Calculated properties

## Ru(0001) (clean surface), reaction HfCl4 → HfCl3* + Cl* at a full inhibitor layer of trichloro(propyl)silane (bound by Si(nPr)Cl3 → SiC3H7Cl* + 2 Cl*; 1.3 per nm²), 1.57 nm² supercell
r2SCAN+rVV10 results
remark: not checked against measurements; a higher saddle may lie on the way; the inhibitors move aside, over an unknown barrier
transition-state energy (relative to the separated reactants): -2.11 eV
activation barrier (from the adsorbed state): 0.30 eV
shift of the transition-state energy by the inhibitor (inhibited less uninhibited surface, each at its best site): 0.71 eV